Simulation summary

Within HSE06 hybrid DFT, iron-site manganese in Ca2FeO6Sb (#14) (1 in 4) (remark: not the ground state) is found to have a substitution energy of -0.1 eV.
Within GGA-PBEsol, a neutral tellurium vacancy (site 1 of 5) in Hg2SeTe5Zn4 (#156) (36-atom cell) is found to have a computed maximum bandgap in the neighbourhood of the Fermi energy of 0.402 eV and a computed energy gap between occupied and unoccupied states of 0.402 eV.
Within HSE06 hybrid DFT, calcium-site barium (next to 5 Ca, 8 Mg and 1 Sc) in Ca3Mg4Sc (#123) (1 in 12) (remark: doubtful: it includes the strain energy of another functional's geometry) is found to have a substitution energy of 0.2 eV.
Within GGA-PBEsol, Pd4PtRh(001) (#12) (12.6 Å film) is found to have a DOS within ~0.2 eV of E_F of 2.189 states/eV per atom.